{"compound": "TaNbWMo", "space_group": "F-43m, no. 216", "method": "r2SCAN meta-GGA", "lattice constant a [Å]": 6.450, "ρ_calc [g/cm³]": 13.71, "average nearest-neighbour interatomic distance [Å]": 2.793, "lab value": "TaNbWMo (bcc, Im-3m): density = 13.75 g/cm³ (as-cast, near-equiatomic)"}
{"compound": "MgRhCuZn", "space_group": "Pmmm, no. 47", "method": "r2SCAN meta-GGA", "lattice constant a [Å]": 3.542, "lattice constant b [Å]": 3.927, "c [Å]": 3.935, "ρ_calc [g/cm³]": 7.771, "average nearest-neighbour interatomic distance [Å]": 2.644}
{"compound": "Hf2Zr2CN3", "space_group": "P3m1, no. 156", "method": "r2SCAN meta-GGA", "lattice constant a [Å]": 3.188, "c [Å]": 10.98, "ρ_calc [g/cm³]": 10.19, "average nearest-neighbour interatomic distance [Å]": 2.274}
{"compound": "BiPO4", "space_group": "Cmcm, no. 63", "method": "r2SCAN meta-GGA", "lattice constant a [Å]": 6.994, "lattice constant b [Å]": 6.399, "c [Å]": 7.201, "ρ_calc [g/cm³]": 6.264, "average nearest-neighbour interatomic distance [Å]": 1.681, "lab value": "BiPO4 (P21/m): density = 6.323 g/cm³"}